Simulation summary

Crystal	System	Theory	Shortest O–Ti distance between the molecule and the surface (O in the molecule, Ti in the surface) [Å]	Height of the precursor Ru atom above the topmost heavy atom of the undisturbed layer [Å]	Bader charge of the adsorbate [e]
pristine (100) surface of TiN	tricarbonyl(trimethylenemethane)ruthenium adsorbed on a full inhibitor layer of ethanethiol (bound by EtSH → C2H5S* + ½ H2; 5.0 per nm²), less one molecule per cell,, cell footprint 1.78 nm²	r²SCAN+rVV10	2.22	0.6	-0.06